Relaxed structures from a DFT study of interstitial F at the C core of the Lomer edge dislocation in SiC (F-43m)

They can include metastable forms and reference structures, such as a clean host or a free molecule. Learned potentials proposed many of the starting structures, and made any amorphous part.

The defect in the dipole's cell (C280FSi280, charge -1), relaxed in r2SCAN:
561
Lattice="15.3561 -15.482 -1.5404 15.3562 15.482 1.5401 0 0 12.3218" pbc="T T T"
Si 15.312 -13.822 0
C 13.91 -12.657 0
C 16.967 -12.729 0
Si 18.831 -9.454 0.001
Si 15.748 -9.404 0
Si 12.735 -9.326 0
Si 9.719 -9.222 -0.005
C 20.437 -8.371 0.002
C 14.276 -8.27 0
C 17.316 -8.315 0.001
C 8.177 -8.211 -0.006
C 11.264 -8.217 -0.003
Si 6.662 -5.155 -0.001
Si 9.738 -5.161 -0.001
Si 12.756 -5.064 -0.005
Si 15.753 -4.992 -0.002
Si 18.845 -4.98 0.005
Si 22.001 -4.933 0.015
Si 25.142 -4.91 0.012
C 8.202 -4.172 -0.001
C 5.192 -4.052 -0.001
C 11.213 -4.056 -0.002
C 14.193 -3.893 -0.01
C 17.246 -3.87 -0.001
C 20.388 -3.85 0.024
C 26.756 -3.793 0.002
C 23.586 -3.747 0.022
Si 7.053 -1.035 -0.001
Si 9.354 -1.035 0
Si 4.187 -0.673 0
Si 12.219 -0.668 -0.001
Si 1.13 -0.579 0
Si 15.272 -0.563 -0.006
Si 18.368 -0.54 -0.008
Si 28.733 -0.516 0
Si 21.58 -0.419 -0.008
Si 25.537 -0.379 0.001
C 15.066 -14.906 1.54
Si 14.069 -11.569 1.54
Si 17.122 -11.637 1.541
C 18.759 -10.571 1.541
C 15.66 -10.496 1.541
C 12.67 -10.381 1.54
Si 8.184 -7.195 1.54
Si 11.274 -7.191 1.539
Si 14.292 -7.198 1.539
Si 17.33 -7.202 1.542
Si 20.443 -7.222 1.543
C 6.651 -6.171 1.54
C 9.735 -6.184 1.539
C 12.783 -6.118 1.537
C 15.795 -6.087 1.539
C 18.876 -6.095 1.544
C 22.003 -6.069 1.549
Si 8.201 -3.17 1.54
Si 5.262 -3.01 1.54
Si 11.14 -3.012 1.54
Si 14.06 -2.81 1.537
Si 17.108 -2.76 1.54
Si 20.269 -2.686 1.542
Si 26.833 -2.668 1.54
Si 23.557 -2.559 1.544
C 6.785 -2.045 1.54
C 9.617 -2.045 1.54
C 3.939 -1.754 1.54
C 12.462 -1.753 1.539
C 15.486 -1.659 1.535
C 18.575 -1.624 1.537
C 28.529 -1.609 1.54
C 21.781 -1.505 1.543
C 25.314 -1.488 1.541
Si 6.242 1.435 1.54
Si 10.148 1.439 1.54
Si 3.05 1.597 1.541
Si 13.327 1.615 1.54
Si 16.405 1.691 1.542
Si 19.405 1.764 1.528
Si 27.643 1.753 1.54
Si 22.234 2.066 1.54
Si 24.819 2.073 1.539
C 8.191 2.406 1.54
C 4.782 2.65 1.54
C 11.597 2.665 1.54
C 14.751 2.787 1.541
C 17.794 2.866 1.544
C 20.683 3.035 1.534
C 26.374 3.039 1.539
C 23.525 3.305 1.537
Si 6.626 5.931 1.542
Si 9.753 5.942 1.543
Si 12.888 6.065 1.549
Si 18.994 6.182 1.545
Si 21.986 6.254 1.532
C 8.193 7.095 1.543
C 11.294 7.138 1.546
C 14.4 7.213 1.55
C 17.454 7.239 1.544
C 20.466 7.284 1.541
Si 19.007 10.421 1.54
Si 12.913 10.542 1.542
Si 16.006 10.507 1.541
C 14.523 11.631 1.541
C 17.577 11.585 1.54
Si 15.959 6.134 1.557
Si 15.312 -13.822 3.08
C 13.91 -12.657 3.081
C 16.967 -12.73 3.081
Si 18.829 -9.455 3.081
Si 15.746 -9.404 3.081
Si 12.734 -9.325 3.081
Si 9.719 -9.221 3.085
C 20.435 -8.373 3.081
C 14.275 -8.269 3.081
C 17.314 -8.316 3.081
C 8.176 -8.21 3.086
C 11.264 -8.215 3.083
Si 6.659 -5.156 3.081
Si 9.733 -5.163 3.08
Si 12.746 -5.069 3.08
Si 15.743 -4.993 3.081
Si 18.829 -4.967 3.081
Si 21.975 -4.909 3.08
Si 25.123 -4.896 3.08
C 8.198 -4.173 3.08
C 5.189 -4.052 3.081
C 11.206 -4.059 3.08
C 14.178 -3.901 3.08
C 17.226 -3.868 3.081
C 20.348 -3.813 3.081
C 26.746 -3.789 3.08
C 23.548 -3.714 3.08
Si 7.05 -1.035 3.08
Si 9.351 -1.035 3.08
Si 4.185 -0.673 3.081
Si 12.213 -0.67 3.08
Si 1.128 -0.58 3.081
Si 15.263 -0.575 3.08
Si 18.355 -0.527 3.081
Si 28.731 -0.516 3.081
Si 21.548 -0.387 3.08
Si 25.53 -0.376 3.08
C 5.904 0.376 3.081
C 10.489 0.381 3.08
C 2.802 0.515 3.081
C 13.585 0.528 3.08
C 16.665 0.595 3.08
C 19.745 0.675 3.08
C 27.322 0.67 3.081
C 22.713 1.053 3.08
C 24.352 1.058 3.08
Si 8.192 3.574 3.08
Si 4.91 3.755 3.081
Si 11.468 3.769 3.08
Si 14.598 3.875 3.08
Si 17.639 3.943 3.08
Si 20.591 4.09 3.081
Si 26.47 4.091 3.08
Si 23.53 4.271 3.08
C 6.598 4.771 3.081
C 9.78 4.78 3.08
C 12.964 4.94 3.08
C 16.052 5.026 3.08
C 19.048 5.121 3.081
C 22 5.256 3.08
C 25.062 5.257 3.08
Si 8.197 8.256 3.086
Si 11.295 8.283 3.083
Si 14.396 8.32 3.081
Si 17.448 8.307 3.08
Si 20.468 8.304 3.08
C 9.751 9.431 3.087
C 12.859 9.425 3.082
C 15.946 9.417 3.081
C 18.964 9.376 3.08
Si 14.639 12.731 3.081
Si 17.698 12.668 3.08
C 16.272 13.817 3.08
C 15.067 -14.906 4.621
Si 14.067 -11.569 4.621
Si 17.121 -11.637 4.621
C 18.757 -10.571 4.621
C 15.659 -10.496 4.621
C 12.667 -10.381 4.62
Si 8.186 -7.189 4.624
Si 11.275 -7.189 4.624
Si 14.291 -7.198 4.622
Si 17.329 -7.202 4.62
Si 20.443 -7.222 4.618
C 6.647 -6.171 4.622
C 9.736 -6.18 4.623
C 12.784 -6.117 4.624
C 15.795 -6.087 4.622
C 18.875 -6.095 4.617
C 22.002 -6.069 4.611
Si 8.201 -3.17 4.621
Si 5.262 -3.01 4.621
Si 11.14 -3.011 4.62
Si 14.06 -2.81 4.624
Si 17.108 -2.76 4.621
Si 20.269 -2.686 4.619
Si 26.833 -2.669 4.621
Si 23.557 -2.559 4.616
C 6.784 -2.045 4.621
C 9.617 -2.045 4.62
C 3.939 -1.754 4.621
C 12.462 -1.753 4.622
C 15.486 -1.659 4.626
C 18.575 -1.624 4.623
C 28.529 -1.61 4.621
C 21.781 -1.505 4.617
C 25.314 -1.489 4.62
Si 6.242 1.435 4.621
Si 10.148 1.439 4.62
Si 3.05 1.597 4.621
Si 13.327 1.615 4.62
Si 16.405 1.691 4.618
Si 19.405 1.763 4.633
Si 27.643 1.753 4.621
Si 22.234 2.066 4.62
Si 24.819 2.073 4.622
C 8.191 2.405 4.621
C 4.781 2.65 4.621
C 11.597 2.664 4.62
C 14.751 2.787 4.619
C 17.794 2.866 4.617
C 20.683 3.035 4.627
C 26.374 3.039 4.621
C 23.525 3.305 4.624
Si 6.625 5.93 4.621
Si 9.753 5.94 4.619
Si 12.888 6.064 4.612
Si 15.959 6.134 4.604
Si 18.994 6.182 4.616
Si 21.986 6.255 4.629
C 8.193 7.092 4.62
C 11.294 7.135 4.617
C 14.4 7.212 4.611
C 17.454 7.239 4.617
C 20.466 7.284 4.62
Si 19.005 10.421 4.621
Si 12.907 10.544 4.62
Si 16.002 10.507 4.62
C 14.518 11.632 4.621
C 17.574 11.585 4.621
Si 22.001 -4.934 6.146
Si 25.142 -4.912 6.149
C 20.388 -3.85 6.137
C 23.586 -3.748 6.139
Si 14.561 3.912 6.135
Si 17.59 4.017 6.11
C 12.941 4.957 6.149
C 16.014 5.065 6.132
Si 15.311 -13.821 6.161
C 13.907 -12.657 6.161
C 16.966 -12.729 6.161
Si 18.83 -9.454 6.161
Si 15.746 -9.404 6.161
Si 12.732 -9.326 6.162
Si 9.715 -9.221 6.164
C 20.436 -8.371 6.159
C 14.274 -8.271 6.162
C 17.315 -8.315 6.161
C 8.174 -8.207 6.164
C 11.261 -8.217 6.163
Si 6.66 -5.155 6.162
Si 9.739 -5.159 6.162
Si 12.756 -5.063 6.166
Si 15.753 -4.992 6.163
Si 18.846 -4.979 6.156
C 8.201 -4.172 6.162
C 5.189 -4.052 6.162
C 11.214 -4.054 6.163
C 14.193 -3.893 6.17
C 17.246 -3.87 6.162
C 26.757 -3.795 6.158
Si 7.053 -1.035 6.161
Si 9.354 -1.035 6.16
Si 4.187 -0.673 6.161
Si 12.219 -0.668 6.161
Si 1.13 -0.58 6.161
Si 15.272 -0.563 6.166
Si 18.369 -0.541 6.17
Si 28.733 -0.517 6.161
Si 21.58 -0.419 6.168
Si 25.537 -0.379 6.16
C 5.905 0.377 6.161
C 10.49 0.382 6.161
C 2.803 0.515 6.161
C 13.583 0.536 6.164
C 16.651 0.628 6.183
C 19.704 0.691 6.208
C 27.323 0.67 6.161
C 22.711 1.04 6.157
C 24.35 1.051 6.164
Si 8.188 3.574 6.16
Si 4.908 3.755 6.161
Si 11.457 3.774 6.157
Si 20.56 4.057 6.184
Si 26.466 4.092 6.16
Si 23.514 4.26 6.17
C 6.596 4.771 6.161
C 9.773 4.781 6.159
C 19.042 5.131 6.154
C 21.977 5.234 6.178
C 25.05 5.249 6.167
Si 8.197 8.256 6.155
Si 11.296 8.281 6.155
Si 14.396 8.314 6.155
Si 17.444 8.303 6.158
Si 20.462 8.303 6.161
C 9.751 9.429 6.153
C 12.86 9.421 6.157
C 15.944 9.415 6.159
C 18.959 9.375 6.16
Si 14.638 12.73 6.161
Si 17.698 12.668 6.161
C 16.272 13.816 6.161
Si 16.284 1.836 7.645
C 17.66 3.018 7.636
C 15.072 -14.906 7.701
Si 14.065 -11.569 7.701
Si 17.121 -11.636 7.701
C 18.758 -10.57 7.701
C 15.658 -10.497 7.701
C 12.664 -10.383 7.701
Si 8.186 -7.187 7.702
Si 11.276 -7.189 7.702
Si 14.294 -7.199 7.702
Si 17.335 -7.202 7.701
Si 20.449 -7.223 7.699
C 6.646 -6.171 7.702
C 9.738 -6.179 7.702
C 12.787 -6.118 7.703
C 15.801 -6.089 7.702
C 18.885 -6.096 7.699
C 22.011 -6.07 7.695
Si 8.209 -3.168 7.702
Si 5.267 -3.009 7.702
Si 11.157 -3.006 7.703
Si 14.098 -2.791 7.713
Si 17.161 -2.773 7.708
Si 20.368 -2.768 7.67
Si 26.853 -2.674 7.699
Si 23.633 -2.62 7.672
C 6.791 -2.044 7.703
C 9.629 -2.044 7.701
C 3.943 -1.754 7.701
C 12.488 -1.747 7.704
C 18.712 -1.71 7.671
C 15.552 -1.637 7.716
C 21.932 -1.614 7.654
C 28.539 -1.611 7.701
C 25.34 -1.5 7.696
Si 6.242 1.436 7.701
Si 10.143 1.44 7.701
Si 3.05 1.597 7.701
Si 13.302 1.631 7.696
Si 19.103 1.833 7.682
Si 27.639 1.755 7.7
Si 22.196 2.011 7.71
Si 24.812 2.079 7.697
C 8.187 2.405 7.702
C 4.781 2.65 7.702
C 11.58 2.671 7.7
C 14.672 2.853 7.678
C 26.366 3.041 7.698
C 23.478 3.278 7.709
Si 6.624 5.931 7.7
Si 9.749 5.942 7.698
Si 12.88 6.067 7.695
Si 15.949 6.133 7.689
Si 18.981 6.18 7.698
Si 21.982 6.26 7.707
C 8.191 7.096 7.698
C 11.289 7.138 7.697
C 14.394 7.212 7.696
C 17.445 7.238 7.698
C 20.456 7.282 7.702
Si 19.005 10.42 7.701
Si 12.914 10.538 7.699
Si 16.004 10.504 7.7
C 14.522 11.63 7.701
C 17.575 11.584 7.701
C 20.59 2.936 7.759
Si 15.311 -13.821 9.242
C 13.907 -12.657 9.242
C 16.966 -12.729 9.242
Si 18.831 -9.454 9.242
Si 15.747 -9.404 9.241
Si 12.733 -9.326 9.241
Si 9.715 -9.221 9.238
C 20.438 -8.37 9.241
C 14.275 -8.271 9.241
C 17.317 -8.316 9.241
C 8.174 -8.208 9.239
C 11.262 -8.218 9.24
Si 6.662 -5.155 9.241
Si 9.741 -5.159 9.241
Si 12.76 -5.063 9.241
Si 15.76 -4.996 9.241
Si 18.857 -4.984 9.241
Si 22.018 -4.939 9.241
Si 25.148 -4.915 9.241
C 8.204 -4.172 9.241
C 5.191 -4.052 9.241
C 11.218 -4.054 9.241
C 14.201 -3.897 9.241
C 17.259 -3.879 9.241
C 20.405 -3.848 9.241
C 26.763 -3.795 9.241
C 23.597 -3.747 9.241
Si 7.06 -1.031 9.241
Si 9.368 -1.032 9.241
Si 18.764 -0.798 9.241
Si 4.19 -0.672 9.242
Si 12.258 -0.66 9.241
Si 22.044 -0.688 9.241
Si 1.134 -0.579 9.241
Si 15.395 -0.503 9.241
Si 28.745 -0.517 9.241
Si 25.569 -0.382 9.241
F 20.445 -0.061 9.24
C 5.909 0.377 9.242
C 10.508 0.384 9.241
C 2.806 0.515 9.242
C 13.633 0.557 9.241
C 27.336 0.668 9.241
C 16.655 0.922 9.241
C 18.267 0.901 9.241
C 22.791 0.979 9.241
C 24.409 1.068 9.241
Si 8.185 3.576 9.241
Si 4.908 3.756 9.242
Si 11.448 3.777 9.241
Si 14.545 3.917 9.241
Si 17.564 4.019 9.241
Si 20.549 4.07 9.242
Si 26.461 4.09 9.241
Si 23.503 4.259 9.241
C 6.595 4.773 9.241
C 9.768 4.785 9.241
C 12.931 4.961 9.241
C 15.999 5.067 9.241
C 19.024 5.129 9.241
C 21.971 5.24 9.241
C 25.043 5.245 9.241
Si 8.202 8.255 9.239
Si 11.298 8.281 9.239
Si 14.397 8.312 9.241
Si 17.442 8.301 9.241
Si 20.461 8.303 9.242
C 9.757 9.429 9.236
C 12.863 9.419 9.24
C 15.944 9.414 9.241
C 18.958 9.374 9.241
Si 14.646 12.728 9.241
Si 17.702 12.668 9.241
C 16.277 13.816 9.241
C 20.59 2.936 10.724
C 15.067 -14.906 10.782
Si 14.068 -11.569 10.782
Si 17.122 -11.636 10.782
C 18.759 -10.57 10.782
C 15.66 -10.496 10.782
C 12.668 -10.381 10.782
Si 8.187 -7.189 10.779
Si 11.276 -7.19 10.779
Si 14.295 -7.199 10.781
Si 17.335 -7.202 10.782
Si 20.45 -7.223 10.784
C 6.649 -6.171 10.781
C 9.738 -6.18 10.78
C 12.787 -6.119 10.779
C 15.801 -6.089 10.781
C 18.885 -6.096 10.784
C 22.011 -6.07 10.788
Si 8.21 -3.168 10.781
Si 5.267 -3.009 10.781
Si 11.156 -3.006 10.78
Si 14.098 -2.792 10.77
Si 17.16 -2.773 10.775
Si 20.368 -2.767 10.813
Si 26.853 -2.673 10.783
Si 23.633 -2.62 10.809
C 6.791 -2.044 10.78
C 9.63 -2.044 10.782
C 3.944 -1.754 10.782
C 12.488 -1.748 10.779
C 18.711 -1.709 10.812
C 15.552 -1.637 10.767
C 21.932 -1.613 10.828
C 28.539 -1.61 10.781
C 25.34 -1.499 10.785
Si 6.242 1.437 10.782
Si 10.143 1.44 10.781
Si 3.051 1.597 10.782
Si 13.302 1.632 10.786
Si 16.284 1.836 10.837
Si 19.103 1.833 10.802
Si 27.639 1.754 10.782
Si 22.196 2.011 10.773
Si 24.812 2.079 10.785
C 8.188 2.405 10.781
C 4.781 2.65 10.782
C 11.58 2.671 10.781
C 14.672 2.853 10.805
C 17.659 3.018 10.847
C 26.367 3.041 10.784
C 23.478 3.278 10.773
Si 6.626 5.932 10.782
Si 9.749 5.943 10.783
Si 12.881 6.067 10.787
Si 15.949 6.133 10.793
Si 18.981 6.18 10.785
Si 21.982 6.26 10.776
C 8.192 7.097 10.782
C 11.29 7.139 10.784
C 14.395 7.212 10.786
C 17.445 7.237 10.784
C 20.457 7.282 10.781
Si 19.006 10.42 10.782
Si 12.918 10.538 10.782
Si 16.006 10.504 10.782
C 14.525 11.629 10.782
C 17.577 11.584 10.782
C 5.906 0.377 12.322
C 10.49 0.383 12.321
C 2.804 0.515 12.322
C 13.583 0.536 12.317
C 16.651 0.628 12.299
C 19.704 0.692 12.275
C 27.323 0.67 12.322
C 22.711 1.04 12.325
C 24.35 1.052 12.318
Si 8.188 3.575 12.322
Si 4.909 3.756 12.322
Si 11.456 3.775 12.325
Si 14.56 3.913 12.347
Si 20.56 4.056 12.299
Si 26.467 4.092 12.322
Si 23.514 4.26 12.312
C 6.597 4.773 12.322
C 9.773 4.783 12.323
C 12.94 4.959 12.333
C 19.042 5.131 12.329
C 21.977 5.234 12.304
C 25.05 5.248 12.315
Si 8.203 8.255 12.325
Si 11.299 8.281 12.326
Si 14.398 8.314 12.327
Si 17.445 8.303 12.325
Si 20.464 8.303 12.322
C 9.757 9.43 12.327
C 12.863 9.421 12.325
C 15.946 9.415 12.324
C 18.961 9.374 12.322
Si 14.646 12.729 12.322
Si 17.703 12.668 12.322
C 16.277 13.817 12.322
Si 17.589 4.017 12.373
C 16.014 5.066 12.35
